DFT results

H transfer from Cu(acac)2* to the Cu(111) surface to give Cu(CH₃C(O)CHC(CH₂)O)(acac)* + H*, acac: acetylacetonate | harmonic transition-state theory on r2SCAN+rVV10//rev-vdW-DF2 (remark: the same calculation in rev-vdW-DF2 missed its lab check on barriers) | log10 k_fwd (s⁻¹) at 200 °C 3.5 | log10 k_fwd (s⁻¹) at 300 °C 5.0 | log10 k_fwd (s⁻¹) at 400 °C 6.0 | log10 of the reverse rate coefficient in s⁻¹ per surface site at 300 °C, for unit coverages of the reacting species 3.6 | log10 of the reactive sticking coefficient at 300 °C 0.0
dissociation of adsorbed SiHI₃ into SiI₃* and H* on Si-terminated NiSi₂(111) | harmonic transition-state theory on r2SCAN+rVV10//rev-vdW-DF2 (remark: the same calculation in rev-vdW-DF2 missed its lab check on barriers) | log10 k_fwd (s⁻¹) at 200 °C 7.6 | log10 k_fwd (s⁻¹) at 300 °C 8.6 | log10 k_fwd (s⁻¹) at 400 °C 9.2 | log10 of the reverse rate coefficient in s⁻¹ per surface site at 300 °C, for unit coverages of the reacting species -1.6 | log10 of the reactive sticking coefficient at 300 °C -3.2
elementary step *MoBr₄ + *BH₂ → *MoBr₃ + *BH₂Br on the Mo(110) surface | harmonic transition-state theory on RPBE//rev-vdW-DF2 (remark: only an estimate, as no saddle converged; a reactant or product has no intact minimum; further bonds break past the saddle) | log₁₀(k1/s⁻¹), forward step, per site with θ = 1 for each adsorbed reactant, T = 200 °C 4.6 | log₁₀(k1/s⁻¹), forward step, per site with θ = 1 for each adsorbed reactant, T = 300 °C 5.9 | log₁₀(k1/s⁻¹), forward step, per site with θ = 1 for each adsorbed reactant, T = 400 °C 6.7
Al(acac)* → Al* + acac* on the Ru(0001) surface, acac: acetylacetonate | harmonic transition-state theory on optB88-vdW//rev-vdW-DF2 (remark: the same calculation in rev-vdW-DF2 missed its lab check on barriers; DFT didn't follow the whole path) | log10 k_fwd (s⁻¹) at 200 °C -0.1 | log10 k_fwd (s⁻¹) at 300 °C 2.2 | log10 k_fwd (s⁻¹) at 400 °C 3.8 | log10 of the reverse rate coefficient in s⁻¹ per surface site at 300 °C, for unit coverages of the reacting species 10.2
SiH₃SiH₂SiH₂* → SiH₂SiH₂* + SiH₃* on Si-terminated RhSi(011) (MnP-type, b < a < c) | harmonic transition-state theory on RPBE//rev-vdW-DF2 | log10 k_fwd (s⁻¹) at 200 °C 6.1 | log10 k_fwd (s⁻¹) at 300 °C 7.3 | log10 k_fwd (s⁻¹) at 400 °C 8.2 | log10 of the reverse rate coefficient in s⁻¹ per surface site at 300 °C, for unit coverages of the reacting species 0.1
reaction Sc(CH3NC(CH3)NCH2)(Me-amd)* → Sc(Me-amd)* + CH3NC(CH3)NCH2* on Al/Sc-terminated Al3Sc(111), Me-amd: N,N'-dimethylacetamidinate | harmonic transition-state theory on optB88-vdW//rev-vdW-DF2 (remark: the same calculation in rev-vdW-DF2 missed its lab check on barriers) | log10 k_fwd (s⁻¹) at 200 °C 1.1 | log10 k_fwd (s⁻¹) at 300 °C 2.8 | log10 k_fwd (s⁻¹) at 400 °C 4.0 | log10 of the reverse rate coefficient in s⁻¹ per surface site at 300 °C, for unit coverages of the reacting species 7.5
the reaction SiCl* → Cl* + Si* on Ni(111) | harmonic transition-state theory on r2SCAN+rVV10//rev-vdW-DF2 (remark: the same calculation in rev-vdW-DF2 missed its lab check on barriers) | log10 k_fwd (s⁻¹) at 200 °C 6.5 | log10 k_fwd (s⁻¹) at 300 °C 7.6 | log10 k_fwd (s⁻¹) at 400 °C 8.3 | log10 of the reverse rate coefficient in s⁻¹ per surface site at 300 °C, for unit coverages of the reacting species 6.8
SiCl₃CH₂CHCH₂(ads) → SiCl₂CH₂CHCH₂(ads) + Cl(ads) on NiSi(111) with mixed Ni/Si termination | harmonic transition-state theory on optB88-vdW//rev-vdW-DF2 (remark: the same calculation in rev-vdW-DF2 missed its lab check on barriers) | log10 k_fwd (s⁻¹) at 200 °C 3.5 | log10 k_fwd (s⁻¹) at 300 °C 5.0 | log10 k_fwd (s⁻¹) at 400 °C 6.1 | log10 of the reverse rate coefficient in s⁻¹ per surface site at 300 °C, for unit coverages of the reacting species -4.7 | log10 of the reactive sticking coefficient at 300 °C 0.0